First-principles data

Within r2SCAN shifted to the HSE06 gap, MgInRhO4 (P4_122, #91) is found to have a photon energy hν at the 1 per micron onset of direct absorption of 3.33 eV, a computed absorption onset relative to the band gap of 0.70 eV, a photon energy hν at the 10 per micron onset of direct absorption of 3.71 eV, a direct contribution to the absorption coefficient at 589 nm of 0.00 per μm and an ideal solar cell efficiency η (thickness L = 0.5 μm, direct absorption) of 2.1 %.
Pb3Zr2TiO9 (Cm, #8) was studied in r2SCAN shifted to the HSE06 gap, where its photon energy hν at the 1 per micron onset of direct absorption equals 4.19 eV, its computed absorption onset relative to the band gap equals 0.40 eV, its photon energy hν at the 10 per micron onset of direct absorption equals 4.55 eV, its direct contribution to the absorption coefficient at 589 nm equals 0.00 per μm and its ideal solar cell efficiency η (thickness L = 0.5 μm, direct absorption) equals 0.0 %.
CsMgTiF6 (Imma, #74) was studied in r2SCAN+U shifted to the HSE06 gap, where its photon energy hν at the 1 per micron onset of direct absorption equals 5.34 eV, its computed absorption onset relative to the band gap equals 2.11 eV, its photon energy hν at the 10 per micron onset of direct absorption equals 8.09 eV, its direct contribution to the absorption coefficient at 589 nm equals 0.00 per μm and its ideal solar cell efficiency η (thickness L = 0.5 μm, direct absorption) equals 0.2 %.
Bi4CoAl7O18 (P2) was studied in r2SCAN+U shifted to the HSE06 gap, where its photon energy hν at the 1 per micron onset of direct absorption equals 4.10 eV, its computed absorption onset relative to the band gap equals 0.26 eV, its photon energy hν at the 10 per micron onset of direct absorption equals 5.11 eV, its direct contribution to the absorption coefficient at 589 nm equals 0.00 per μm and its ideal solar cell efficiency η (thickness L = 0.5 μm, direct absorption) equals 0.0 %.
Within r2SCAN shifted to the HSE06 gap, La(OH)2F (P2_1/m, #11) is found to have a photon energy hν at the 1 per micron onset of direct absorption of 6.34 eV, a computed absorption onset relative to the band gap of 0.05 eV, a photon energy hν at the 10 per micron onset of direct absorption of 7.31 eV, a direct contribution to the absorption coefficient at 589 nm of 0.00 per μm and an ideal solar cell efficiency η (thickness L = 0.5 μm, direct absorption) of 0.0 %.
CaMnP2O7 (P-1, #2) was studied in r2SCAN+U shifted to the HSE06 gap, where its photon energy hν at the 1 per micron onset of direct absorption equals 6.40 eV, its computed absorption onset relative to the band gap equals 0.60 eV, its photon energy hν at the 10 per micron onset of direct absorption equals 8.00 eV, its direct contribution to the absorption coefficient at 589 nm equals 0.00 per μm and its ideal solar cell efficiency η (thickness L = 0.5 μm, direct absorption) equals 0.0 %.
Within r2SCAN+U shifted to the HSE06 gap, CoPO4 (Pna21) is found to have a photon energy hν at the 1 per micron onset of direct absorption of 3.18 eV, a computed absorption onset relative to the band gap of 0.00 eV, a photon energy hν at the 10 per micron onset of direct absorption of 3.30 eV, a direct contribution to the absorption coefficient at 589 nm of 0.00 per μm and an ideal solar cell efficiency η (thickness L = 0.5 μm, direct absorption) of 2.9 %.
Within r2SCAN shifted to the HSE06 gap, orthorhombic LaYbO3 (Pnma, #62) is found to have a photon energy hν at the 1 per micron onset of direct absorption of 5.18 eV, a computed absorption onset relative to the band gap of 0.19 eV, a photon energy hν at the 10 per micron onset of direct absorption of 5.29 eV, a direct contribution to the absorption coefficient at 589 nm of 0.00 per μm and an ideal solar cell efficiency η (thickness L = 0.5 μm, direct absorption) of 0.0 %.
Ba2Mg7F18 (P-1, #2) was studied in r2SCAN shifted to the HSE06 gap, where its photon energy hν at the 1 per micron onset of direct absorption equals 9.70 eV, its computed absorption onset relative to the band gap equals 0.07 eV, its photon energy hν at the 10 per micron onset of direct absorption equals 10.31 eV, its direct contribution to the absorption coefficient at 589 nm equals 0.00 per μm and its ideal solar cell efficiency η (thickness L = 0.5 μm, direct absorption) equals 0.0 %.
Within r2SCAN+rVV10 shifted to the HSE06 gap, Ba2SiSe4 (P2_1/m, #11) is found to have a photon energy hν at the 1 per micron onset of direct absorption of 3.30 eV, a computed absorption onset relative to the band gap of 0.04 eV, a photon energy hν at the 10 per micron onset of direct absorption of 3.99 eV, a direct contribution to the absorption coefficient at 589 nm of 0.00 per μm and an ideal solar cell efficiency η (thickness L = 0.5 μm, direct absorption) of 1.9 %.
Within r2SCAN+rVV10 shifted to the HSE06 gap, CsCaI2Cl (P4/mmm) is found to have a photon energy hν at the 1 per micron onset of direct absorption of 5.29 eV, a computed absorption onset relative to the band gap of 0.31 eV, a photon energy hν at the 10 per micron onset of direct absorption of 5.72 eV, a direct contribution to the absorption coefficient at 589 nm of 0.00 per μm and an ideal solar cell efficiency η (thickness L = 0.5 μm, direct absorption) of 0.0 %.
HoP5O14 (C2/c, #15) was studied in r2SCAN shifted to the HSE06 gap (remark: 4f levels left out), where its photon energy hν at the 1 per micron onset of direct absorption equals 8.43 eV, its computed absorption onset relative to the band gap equals 0.94 eV, its photon energy hν at the 10 per micron onset of direct absorption equals 8.88 eV, its direct contribution to the absorption coefficient at 589 nm equals 0.00 per μm and its ideal solar cell efficiency η (thickness L = 0.5 μm, direct absorption) equals 0.0 %.
La2O2(O2) (Immm, #71) was studied in r2SCAN shifted to the HSE06 gap, where its photon energy hν at the 1 per micron onset of direct absorption equals 5.39 eV, its computed absorption onset relative to the band gap equals 0.88 eV, its photon energy hν at the 10 per micron onset of direct absorption equals 6.08 eV, its direct contribution to the absorption coefficient at 589 nm equals 0.00 per μm and its ideal solar cell efficiency η (thickness L = 0.5 μm, direct absorption) equals 0.0 %.
Within r2SCAN shifted to the HSE06 gap, Na5ReN4 (Pmmn) is found to have a photon energy hν at the 1 per micron onset of direct absorption of 3.50 eV, a computed absorption onset relative to the band gap of 0.36 eV, a photon energy hν at the 10 per micron onset of direct absorption of 3.89 eV, a direct contribution to the absorption coefficient at 589 nm of 0.00 per μm and an ideal solar cell efficiency η (thickness L = 0.5 μm, direct absorption) of 1.2 %.
RbPbPO4 (P2_1/m, #11) was studied in r2SCAN shifted to the HSE06 gap, where its photon energy hν at the 1 per micron onset of direct absorption equals 4.87 eV, its computed absorption onset relative to the band gap equals 0.02 eV, its photon energy hν at the 10 per micron onset of direct absorption equals 5.68 eV, its direct contribution to the absorption coefficient at 589 nm equals 0.00 per μm and its ideal solar cell efficiency η (thickness L = 0.5 μm, direct absorption) equals 0.0 %.
Be3Fe4Si3O12Se (P2, #3) was studied in r2SCAN+U shifted to the HSE06 gap, where its photon energy hν at the 1 per micron onset of direct absorption equals 3.79 eV, its computed absorption onset relative to the band gap equals 0.10 eV, its photon energy hν at the 10 per micron onset of direct absorption equals 4.21 eV, its direct contribution to the absorption coefficient at 589 nm equals 0.00 per μm and its ideal solar cell efficiency η (thickness L = 0.5 μm, direct absorption) equals 0.3 %.
Within r2SCAN shifted to the HSE06 gap, K2NaLiS2 (Ibam) is found to have a photon energy hν at the 1 per micron onset of direct absorption of 3.87 eV, a computed absorption onset relative to the band gap of 0.06 eV, a photon energy hν at the 10 per micron onset of direct absorption of 4.66 eV, a direct contribution to the absorption coefficient at 589 nm of 0.00 per μm and an ideal solar cell efficiency η (thickness L = 0.5 μm, direct absorption) of 0.1 %.
Within r2SCAN+rVV10 shifted to the HSE06 gap, Ra2SrSe3 (P-3m1, #164) is found to have a photon energy hν at the 1 per micron onset of direct absorption of 3.22 eV, a computed absorption onset relative to the band gap of 0.26 eV, a photon energy hν at the 10 per micron onset of direct absorption of 3.49 eV, a direct contribution to the absorption coefficient at 589 nm of 0.00 per μm and an ideal solar cell efficiency η (thickness L = 0.5 μm, direct absorption) of 2.4 %.
Within r2SCAN+U shifted to the HSE06 gap, Mn2O3(OH) (Pmc21) is found to have a photon energy hν at the 1 per micron onset of direct absorption of 3.23 eV, a computed absorption onset relative to the band gap of 0.24 eV, a photon energy hν at the 10 per micron onset of direct absorption of 3.75 eV, a direct contribution to the absorption coefficient at 589 nm of 0.00 per μm and an ideal solar cell efficiency η (thickness L = 0.5 μm, direct absorption) of 2.4 %.
CaInAlF6 (P312) was studied in r2SCAN shifted to the HSE06 gap, where its photon energy hν at the 1 per micron onset of direct absorption equals 5.26 eV, its computed absorption onset relative to the band gap equals 0.14 eV, its photon energy hν at the 10 per micron onset of direct absorption equals 5.29 eV, its direct contribution to the absorption coefficient at 589 nm equals 0.00 per μm and its ideal solar cell efficiency η (thickness L = 0.5 μm, direct absorption) equals 0.0 %.
Ca2ZnMoO6 (P2_1/c, #14) was studied in r2SCAN shifted to the HSE06 gap, where its photon energy hν at the 1 per micron onset of direct absorption equals 3.82 eV, its computed absorption onset relative to the band gap equals 0.07 eV, its photon energy hν at the 10 per micron onset of direct absorption equals 4.01 eV, its direct contribution to the absorption coefficient at 589 nm equals 0.00 per μm and its ideal solar cell efficiency η (thickness L = 0.5 μm, direct absorption) equals 0.2 %.
C16H22N2O20P4Zn3 (P-1, #2) was studied in r2SCAN+rVV10 shifted to the HSE06 gap, where its photon energy hν at the 1 per micron onset of direct absorption equals 4.34 eV, its computed absorption onset relative to the band gap equals 0.03 eV, its photon energy hν at the 10 per micron onset of direct absorption equals 5.03 eV, its direct contribution to the absorption coefficient at 589 nm equals 0.00 per μm and its ideal solar cell efficiency η (thickness L = 0.5 μm, direct absorption) equals 0.0 %.
Within r2SCAN+U+rVV10 shifted to the HSE06 gap, MnSb2H4F16 (P-1) is found to have a photon energy hν at the 1 per micron onset of direct absorption of 5.34 eV, a computed absorption onset relative to the band gap of 0.62 eV, a photon energy hν at the 10 per micron onset of direct absorption of 7.85 eV, a direct contribution to the absorption coefficient at 589 nm of 0.00 per μm and an ideal solar cell efficiency η (thickness L = 0.5 μm, direct absorption) of 0.0 %.
Within r2SCAN+rVV10 shifted to the HSE06 gap, Rb5Br2Cl3 (C2/m, #12) is found to have a photon energy hν at the 1 per micron onset of direct absorption of 5.74 eV, a computed absorption onset relative to the band gap of 0.08 eV, a photon energy hν at the 10 per micron onset of direct absorption of 6.50 eV, a direct contribution to the absorption coefficient at 589 nm of 0.00 per μm and an ideal solar cell efficiency η (thickness L = 0.5 μm, direct absorption) of 0.0 %.